| Compound | Space group | Functional | Result |
|---|---|---|---|
| BaNiAs | Pnma | r2SCAN+rVV10 | imaginary part of the interband dielectric function at 0.5 eV 4.7; imaginary part of the interband dielectric function at 0.75 eV 16; imaginary part of the interband dielectric function at 1 eV 14; imaginary part of the interband dielectric function at 1.25 eV 11; imaginary part of the interband dielectric function at 1.5 eV 13; imaginary part of the interband dielectric function at 2 eV 10 |
| CaLaMg2In2 | P-3m1 | r2SCAN | imaginary part of the interband dielectric function at 0.5 eV 18; imaginary part of the interband dielectric function at 0.75 eV 36; imaginary part of the interband dielectric function at 1 eV 42; imaginary part of the interband dielectric function at 1.25 eV 31; imaginary part of the interband dielectric function at 1.5 eV 20; imaginary part of the interband dielectric function at 2 eV 16 |
| VMo2Rh9 | P4/mmm | r2SCAN | imaginary part of the interband dielectric function at 0.5 eV 45; imaginary part of the interband dielectric function at 0.75 eV 72; imaginary part of the interband dielectric function at 1 eV 97; imaginary part of the interband dielectric function at 1.25 eV 79; imaginary part of the interband dielectric function at 1.5 eV 66; imaginary part of the interband dielectric function at 2 eV 65 |
| Ti2Pd9Au | P4/mmm | r2SCAN | imaginary part of the interband dielectric function at 0.5 eV 39; imaginary part of the interband dielectric function at 0.75 eV 29; imaginary part of the interband dielectric function at 1 eV 31; imaginary part of the interband dielectric function at 1.25 eV 36; imaginary part of the interband dielectric function at 1.5 eV 51; imaginary part of the interband dielectric function at 2 eV 37 |
| LiCaSn | P-6m2 | r2SCAN | imaginary part of the interband dielectric function at 3 eV 7.6; imaginary part of the interband dielectric function at 5 eV 6.2 |
| LaMg2Al10 | Fmmm | r2SCAN | imaginary part of the interband dielectric function at 0.5 eV 176; imaginary part of the interband dielectric function at 0.75 eV 107; imaginary part of the interband dielectric function at 1 eV 95; imaginary part of the interband dielectric function at 1.25 eV 67; imaginary part of the interband dielectric function at 1.5 eV 48; imaginary part of the interband dielectric function at 2 eV 26 |
| AgNiTe2 | R-3m | r2SCAN | imaginary part of the interband dielectric function at 0.5 eV 56; imaginary part of the interband dielectric function at 0.75 eV 50; imaginary part of the interband dielectric function at 1 eV 30; imaginary part of the interband dielectric function at 1.25 eV 20; imaginary part of the interband dielectric function at 1.5 eV 15; imaginary part of the interband dielectric function at 2 eV 11 |
| Sr2NiPtZn6 | Fm-3m | r2SCAN | imaginary part of the interband dielectric function at 3 eV 15; imaginary part of the interband dielectric function at 5 eV 6.0 |